Formula & Symmetry & Method & Cell volume per atom [Å^3/atom] \\
\hline
Hf3Cu & Pm-3m & DFT-PBEsol & 19 \\